At the r2SCAN meta-GGA level, the (0001) surface of Cs2PbF6 in P-3m1 shows an E_vac − E_VBM of 8.31 eV.
At the HSE06 hybrid DFT level, Be13 Cu2 Te14 in P3m1, #156 shows a calculated electronic band gap of 1.26 eV.
According to HSE06 hybrid DFT, RbAu in F-43m has a calculated minimum direct band gap of 3.41 eV.
At the r²SCAN+rVV10 level, Ga1 Si1 Te1 in R-3m, #166 shows a volume per atom of 26.6 Å3/atom.
According to r2SCAN meta-GGA, LiBO2 in Pna21 has a total magnetic moment per atom of 0.00 μB per atom.
At the r²SCAN+rVV10 level, Sr1 Te4 Y3 in R3m, #160 shows a ρ of 5.82 g/cm3, an energy relative to the most stable decomposition products of 49 meV atom⁻¹, an E_coh per atom of 4.75 eV per atom and a DOS(E_F) of 0.55 per eV per atom.
At the perturbation theory (r²SCAN) level, wurtzite GaSb in P63mc (temperature: 900, bands: hse06, carriers: electrons, doping: 19) shows an ε_∞ used in AMSET of 14.3.
At the r²SCAN+U level, MgCr2O4 in Fd-3m shows a K_0 of 187 GPa. In the lab, MgCr2O4 (Fd-3m) shows a bulk modulus of 189 GPa (spinel).
At the r2SCAN meta-GGA level, Cs3CuSnTe4 in P212121 shows a ρ of 4.75 g/cm3, an energy relative to the most stable decomposition products of 39 meV atom⁻¹ and an E_coh per atom of 2.85 eV per atom.
According to DD-RSH-CAM with spin-orbit coupling, SeO2 (selenium dioxide) in P63/m, #176 has a calculated electronic band gap of 7.20 eV.
According to r²SCAN, from the elastic constants, Mg2MnTi3O8 in R3m has a longitudinal sound velocity v_l (polycrystalline average) of 8.03 km s⁻¹, a polycrystalline shear wave velocity v_s of 4.08 km s⁻¹ and an elastic Debye temperature of 610 K.
According to r2SCAN meta-GGA, tetragonal SFMO in I4/m, #87 has a variation of reflectance R with polarisation at 555 nm of 1 points.
At the HSE06 hybrid DFT level, O2 Pb1 Zn1 in Pbca, #61 shows a calculated electronic band gap of 3.22 eV.
According to r2SCAN meta-GGA, As1 Ni5 Sb1 in P4/mmm, #123 (remark: the magnetic order is undecided) has a total magnetic moment per atom of 0.07 μB per atom.
At the r²SCAN+rVV10 level, the (100) facet of As4 Cd1 Zn1 in F222, #22 shows a γ_surf of 0.78 J/m².
At the HSE06 hybrid DFT level, Ge1 Li2 Se3 in Amm2, #38 shows a calculated electronic band gap of 1.46 eV.